Calculated properties

cubic KMnF₃ | MACE-MPA-0 (machine-learned potential) (remark: not the ground state) | G_Hill: 30.04 GPa | Young's modulus (Voigt–Reuss–Hill average): 76.95 GPa | elastic tensor component C11: 105.7 GPa | elastic tensor component C12: 34.84 GPa | elastic tensor component C44: 26.90 GPa | isotropic Poisson ratio (VRH): 0.281 [expt.: shear modulus 30.96 GPa (cubic perovskite, 298 K, Hill average of single-crystal elastic constants, ultrasonic pulse), C11 114.6 GPa (cubic, single crystal, Brillouin scattering), C12 40.5 GPa (cubic, single crystal, Brillouin scattering), C44 27.27 GPa (perovskite, 293 K, sound velocity), Poisson's ratio 0.294 (perovskite, single crystal, 298 K, Hill average of single-crystal constants, ultrasonic pulse)]
lonsdaleite (C) | DFT-PBE | G_Hill: 523.7 GPa | Young's modulus (Voigt–Reuss–Hill average): 1121 GPa | elastic tensor component C11: 1184 GPa | elastic tensor component C12: 96.99 GPa | elastic tensor component C13: 14.70 GPa [expt.: C (diamond, Fd-3m): shear modulus 535 GPa (Voigt-Reuss-Hill average), Young's modulus 1143 GPa (polycrystal, 300 K, CVD diamond)]
ZnGeN₂ (R3m, #160) | PET-OMAD-S+D3(BJ) (machine-learned potential) | G_Hill: 78.69 GPa | Young's modulus (Voigt–Reuss–Hill average): 204.1 GPa | elastic tensor component C11: 292.9 GPa | elastic tensor component C12: 118.2 GPa | elastic tensor component C13: 89.64 GPa | elastic tensor component C33: 323.8 GPa
MgHgZnTe₃ (P3m1, #156) | PET-OMAD-S (machine-learned potential) | G_Hill: 13.20 GPa | Young's modulus (Voigt–Reuss–Hill average): 35.68 GPa | elastic tensor component C11: 59.69 GPa | elastic tensor component C12: 30.34 GPa | elastic tensor component C13: 27.14 GPa | elastic tensor component C33: 72.67 GPa
NbTe₄ (P4/mcc, #124) | DFT-PBEsol | G_Hill: 21.19 GPa | Young's modulus (Voigt–Reuss–Hill average): 53.89 GPa | elastic tensor component C11: 87.30 GPa | elastic tensor component C12: 19.69 GPa | elastic tensor component C13: 14.70 GPa | elastic tensor component C33: 81.10 GPa
Mn₃Si (Pm-3m, #221), in the Ni₃Si lattice | PET-OMat-S (machine-learned potential) | G_Hill: 56.15 GPa | Young's modulus (Voigt–Reuss–Hill average): 158.4 GPa | elastic tensor component C11: 299.5 GPa | elastic tensor component C12: 293.4 GPa | elastic tensor component C44: 172.8 GPa | isotropic Poisson ratio (VRH): 0.411
cubic PbTiO₃ (Pm-3m, #221) | PET-OMAD-S (machine-learned potential) | G_Hill: 91.62 GPa | Young's modulus (Voigt–Reuss–Hill average): 234.2 GPa | elastic tensor component C11: 294.8 GPa | elastic tensor component C12: 116.6 GPa | elastic tensor component C44: 93.35 GPa [expt.: C11 234 GPa (cubic paraelectric, 783 K), C44 62 GPa (cubic paraelectric, 783 K); PbTiO3 (P4mm): Young's modulus 81 GPa (298 K)]
Cd₆SSe₂Te₃ (P3m1, #156) | Stillinger-Weber (force field) | G_Hill: 24.97 GPa | Young's modulus (Voigt–Reuss–Hill average): 63.85 GPa | elastic tensor component C11: 82.28 GPa | elastic tensor component C12: 31.34 GPa | elastic tensor component C13: 29.08 GPa | elastic tensor component C33: 88.82 GPa
SnSi₄C₅ (R3m, #160) | PET-OMat-S (machine-learned potential) | G_Hill: 150.7 GPa | Young's modulus (Voigt–Reuss–Hill average): 352.6 GPa | elastic tensor component C11: 382.2 GPa | elastic tensor component C12: 80.86 GPa | elastic tensor component C13: 53.28 GPa | elastic tensor component C33: 467.3 GPa
Mg₃CdZn₂O₆ (P3m1, #156) | SevenNet-l3i5 (machine-learned potential) | G_Hill: 36.03 GPa | Young's modulus (Voigt–Reuss–Hill average): 97.73 GPa | elastic tensor component C11: 166.4 GPa | elastic tensor component C12: 91.36 GPa | elastic tensor component C13: 85.78 GPa | elastic tensor component C33: 161.6 GPa
TaWCo₄ (F-43m, #216) | MACE-MPA-0 (machine-learned potential) | G_Hill: 89.98 GPa | Young's modulus (Voigt–Reuss–Hill average): 240.4 GPa | elastic tensor component C11: 357.5 GPa | elastic tensor component C12: 187.3 GPa | elastic tensor component C44: 93.40 GPa
NaLaAlTaO₆ (F-43m, #216) | CHGNet 0.3.0 (machine-learned potential) | G_Hill: 77.53 GPa | Young's modulus (Voigt–Reuss–Hill average): 202.3 GPa | elastic tensor component C11: 300.0 GPa | elastic tensor component C12: 109.3 GPa | elastic tensor component C44: 67.48 GPa | isotropic Poisson ratio (VRH): 0.305
Ag₂InAlO₄ (P-1, #2), ordered P-1 structure | SevenNet-l3i5 (machine-learned potential) | G_Hill: 39.59 GPa | Young's modulus (Voigt–Reuss–Hill average): 107.6 GPa | largest normal-mode wavenumber at the simulation cell's Brillouin-zone center: 623.1 1/cm | relative energy vs. C2/m ordering: -11.50 meV atom⁻¹
Y₂Ni₃AsCl (R3m, #160) | MACE-MPA-0 (machine-learned potential) | G_Hill: 18.66 GPa | Young's modulus (Voigt–Reuss–Hill average): 51.48 GPa | elastic tensor component C11: 116.5 GPa | elastic tensor component C12: 70.07 GPa | elastic tensor component C13: 44.73 GPa | elastic tensor component C33: 99.17 GPa
AgHF₂ (R-3m, #166) | PET-MAD-S 1.6 (machine-learned potential) | G_Hill: 3.24 GPa | Young's modulus (Voigt–Reuss–Hill average): 9.48 GPa | elastic tensor component C11: 47.18 GPa | elastic tensor component C12: 39.37 GPa | elastic tensor component C13: 52.81 GPa | elastic tensor component C33: 88.55 GPa
double perovskite ScPb₂SbO₆ | DFT-PBE | G_Hill: 68.09 GPa | Young's modulus (Voigt–Reuss–Hill average): 175.6 GPa | elastic tensor component C11: 244.9 GPa | elastic tensor component C12: 86.05 GPa | elastic tensor component C44: 61.43 GPa
B1 YTe | PET-OMat-S (machine-learned potential) | G_Hill: 15.72 GPa | Young's modulus (Voigt–Reuss–Hill average): 43.38 GPa | elastic tensor component C11: 144.8 GPa | elastic tensor component C12: 17.71 GPa | elastic tensor component C44: 2.72 GPa
LiCdPtSn (F-43m, #216) | PET-MAD-S 1.6 (machine-learned potential) | G_Hill: 32.46 GPa | Young's modulus (Voigt–Reuss–Hill average): 87.69 GPa | elastic tensor component C11: 114.2 GPa | elastic tensor component C12: 89.82 GPa | elastic tensor component C44: 60.99 GPa | isotropic Poisson ratio (VRH): 0.351
SnGe (F-43m, #216) | DFT-PBE | G_Hill: 29.47 GPa | Young's modulus (Voigt–Reuss–Hill average): 72.94 GPa | elastic tensor component C11: 74.62 GPa | elastic tensor component C12: 32.15 GPa | elastic tensor component C44: 36.71 GPa
CuNiCl₄ (Cmmm, #65) | PET-OMat-S (machine-learned potential) (remark: doubtful: it relaxed to a cell whose proportions differ from the given one's by over 8%) | G_Hill: 8.29 GPa | Young's modulus (Voigt–Reuss–Hill average): 21.84 GPa | isotropic Poisson ratio (VRH): 0.317 | longitudinal sound velocity v_l (polycrystalline): 3.014 km/s | polycrystalline shear wave velocity: 1.560 km/s | Debye temperature from elastic constants: 187.1 K
SnPb₆SeTe₆ (R3m, #160) | PET-OMAD-S (machine-learned potential) | G_Hill: 20.75 GPa | Young's modulus (Voigt–Reuss–Hill average): 53.33 GPa | isotropic Poisson ratio (VRH): 0.285 | longitudinal sound velocity v_l (polycrystalline): 2.921 km/s | polycrystalline shear wave velocity: 1.601 km/s | Debye temperature from elastic constants: 166.8 K
Be₂SbTaAs₄ (Pmm2, #25) | MACE-MPA-0 (machine-learned potential) | G_Hill: 19.97 GPa | Young's modulus (Voigt–Reuss–Hill average): 55.26 GPa | isotropic Poisson ratio (VRH): 0.383 | longitudinal sound velocity v_l (polycrystalline): 4.272 km/s | polycrystalline shear wave velocity: 1.858 km/s | Debye temperature from elastic constants: 222.1 K
ZrNb₂RuSi₄ (Pm, #6) | PET-OMAD-S (machine-learned potential) | G_Hill: 86.89 GPa | Young's modulus (Voigt–Reuss–Hill average): 223.8 GPa
La2ScAlO6 (Fm-3m) | MACE-MPA-0 (machine-learned potential) | G_Hill: 90.93 GPa | Young's modulus (Voigt–Reuss–Hill average): 233.2 GPa | elastic tensor component C11: 327.4 GPa | elastic tensor component C12: 104.3 GPa | elastic tensor component C44: 79.29 GPa | isotropic Poisson ratio (VRH): 0.282